DFT results

1. Mo2CoNi2Si4 (Imm2): DFT-HSE06 volume 14 Å³/atom
2. SnHg3Se4 (I-42m), (100)-oriented surface, slab thickness = 9.4 Å: DFT-r2SCAN surface energy 0.3 J/m2
3. c-boron nitride, Ga_B, substituted fraction x = 1/27: evGW0@r²SCAN calculated widest gap near the Fermi level 5.873 eV, calculated gap between filled and empty levels 5.873 eV; vs observed: undoped BN (cubic, F-43m): band gap = 6.5 eV (300 K)
4. Ta2NbW3Mo6 (Immm), (001)-oriented surface, slab thickness = 13.4 Å: DFT-HSE06 (remark: doubtful: it includes the strain energy of another functional's geometry) surface energy 3.3 J/m2
5. Li5CuO4 (C2/m), (100) surface, 4.5 Å film: DFT-r2SCAN electron affinity 4.4 eV
6. Au2Cu4Sn3Bi3 (P3m1), B_i^{×}, calculated in a cell of 36 atoms: DFT-HSE06 density of states within about 0.4 eV of the Fermi level 0.321 states/eV per atom
7. Nb3Mo5 (Im-3m), Ti_Nb, substituted fraction x = 1/12: MACE-MPA-0 (machine-learned potential) substitution energy -0.1 eV
8. VCo2Si3 (R3m), (11-20)-oriented surface, slab thickness = 3.7 Å: DFT-r2SCAN mean distance to the nearest neighbour 2.200 Å, distance between the film's outermost nuclei 2.023 Å, shortest distance between two atoms 2.139 Å
9. Pd2NiAu (R-3m), (10-10)-oriented surface, slab thickness = 7.9 Å: DFT-HSE06 (remark: doubtful: the cells may be in different spin or electronic states, so their differences needn't come from the stated change) density of states within about 0.2 eV of the Fermi level 0.319 states/eV per atom, spin polarisation near the Fermi level -29.86 %, largest spin moment on one atom 1.456 μB
10. Ba3Li2ZnCd3Ga6 (C2): PET-OMAD-S (machine-learned potential) shear modulus (Hill average) 17.46 GPa, Young's modulus (Hill average) 45.27 GPa, highest zone-centre vibration of the computed cell 328.2 cm⁻¹, energy of mixing from BaZnCdGa2 and BaLiCdGa2 in the Imm2 structure -0.704 meV/atom, Poisson's ratio (Hill average) 0.296, longitudinal speed of sound in a polycrystal 3.194 km/s
11. rock-salt sodium hydride, (001)-oriented surface, slab thickness = 7.2 Å: DFT-r2SCAN (remark: doubtful) shortest distance between two atoms 2.375 Å
12. TiV5Mn4 (P4/mmm), (110)-oriented surface, slab thickness = 8.1 Å: DFT-HSE06 work function 4.7 eV